Crystal, Space group, System, Theory, Result
In3NAsSb, "P3m1, no. 156", -, PBE, density of states within about 0.4 eV of the Fermi level 0.191 states/eV per atom
TiNbSi4, "F222, no. 22", "V_{Ti}^0 defect, 36-atom cell", PW91, density of states within about 0.4 eV of the Fermi level 0.324 states/eV per atom
AgGa2, "P4/mmm, no. 123", -, LDA, density of states within about 0.4 eV of the Fermi level 0.338 states/eV per atom
VW2NbS8, "Pmm2, no. 25", -, r2SCAN+D3(BJ)-ATM, density of states within about 0.4 eV of the Fermi level 0.162 states/eV per atom; spin polarisation near the Fermi level -33.96 %; largest spin moment on one atom 1.101 μB
ordered LiMg0.75Cd0.25, "R-3m, no. 166", "Zn_{Mg} defect (8-fold site), 1 in 12", LDA, density of states within about 0.4 eV of the Fermi level 0.361 states/eV per atom
Li2AuAlAs2, "R3m, no. 160", "Au_{Al}^0 defect, 24-atom cell", PBE+D3(BJ), density of states within about 0.4 eV of the Fermi level 0.180 states/eV per atom
Si3C, "R3m, no. 160", "Mg_{Si} defect (next to 3 C), 1 in 21", rev-vdW-DF2, density of states within about 0.4 eV of the Fermi level 0.146 states/eV per atom
BeGeAs2, "Cm, no. 8", -, optB88-vdW, density of states within about 0.4 eV of the Fermi level 0.078 states/eV per atom
Hf2ZrCN2, P-3m1, "neutral Zr-on-Hf antisite, 24-atom cell", r2SCAN, density of states within about 0.4 eV of the Fermi level 0.273 states/eV per atom
Ti2C, "Fd-3m, no. 227", -, WC, density of states within about 0.4 eV of the Fermi level 0.543 states/eV per atom
TiNb2TaC4, P2/m, "neutral Ti-on-Ta antisite, 32-atom cell", r2SCAN, density of states within about 0.4 eV of the Fermi level 0.321 states/eV per atom
ordered Sn1.5Ge0.5C, "P3m1, no. 156", -, PBE, density of states within about 0.4 eV of the Fermi level 0.191 states/eV per atom
HfTaNbC3, "P-3m1, no. 164", "Ti_{Hf} defect, 1 in 6", PBE, density of states within about 0.4 eV of the Fermi level 0.282 states/eV per atom
orthorhombic Mo2C, -, "W_{Mo} defect, 12.5% W", AM05, density of states within about 0.4 eV of the Fermi level 0.535 states/eV per atom
PdIn, R-3m, "Sn substituting for In, 1 in 16", PBEsol, density of states within about 0.4 eV of the Fermi level 0.391 states/eV per atom
CdGePAs, "R3m, no. 160", "Se_{As} defect, 1 in 7", LDA, density of states within about 0.4 eV of the Fermi level 0.345 states/eV per atom
Ti3SeS2, "P-6m2, no. 187", -, GFN1-xTB (tight binding), density of states within about 0.4 eV of the Fermi level 2.717 states/eV per atom
ZrGeSi (110), "F222, no. 22", 4.4 Å film, PBE, density of states within about 0.4 eV of the Fermi level 0.627 states/eV per atom
C15 ZrV2, Fd-3m, "Sc substituting for Zr, 1 in 8", PBEsol, density of states within about 0.4 eV of the Fermi level 1.901 states/eV per atom
HfTaSe4, -, ultrathin sheet, PBE, density of states within about 0.4 eV of the Fermi level 0.372 states/eV per atom
CaZrIn3Sn3, "P4mm, no. 99", "Sn_{i}^0 defect, 32-atom cell", PBEsol, density of states within about 0.4 eV of the Fermi level 0.519 states/eV per atom
YCo2B2, Fmmm, -, revPBE, density of states within about 0.4 eV of the Fermi level 0.380 states/eV per atom
C15 ZrMo2, Fd-3m, -, LDA, density of states within about 0.4 eV of the Fermi level 0.650 states/eV per atom
ScVSe2Te2, "P-6m2, no. 187", "Bi_{Se} defect, 1 in 8", LDA, density of states within about 0.4 eV of the Fermi level 0.783 states/eV per atom; net spin moment of the cell 0.000 μB; largest spin moment on one atom 0.000 μB